Computed values

Q: What does HSE06+D3 give for PdTe₆O₁₃ [R3̄]?
A: The volume is 14 Å³/atom.

Task: estimate the r2SCAN+U result for Sc₂GaTiO₆ [P1] (remark: the magnetic order is undecided).
Answer: net moment 0.0 μB/atom

Task: estimate the r²SCAN result for the (110) face of K₅BaNb₆O₁₈ [Immm].
Answer: surface energy 1.1 J/m2

Task: estimate the r2SCAN+U+rVV10 result for CoSnWO₆ [Pbcn].
Answer: volume 11 Å³/atom

Task: estimate the r²SCAN result for Ag2Mg2SiO5 [C2].
Answer: density 4.87 g/cm³, energy above competing phases 121 meV/atom and cohesive energy 4.88 eV/atom

Task: estimate the r²SCAN result for BaPdAl₂O₅ [Pc].
Answer: volume 14 Å³/atom

Q: What does r²SCAN give for Cu₂ZnO₂ [P4₁2₁2]?
A: The net moment is 0.0 μB/atom.

Task: estimate the r²SCAN result for ZrW₂B₄ [Immm].
Answer: net moment 0.0 μB/atom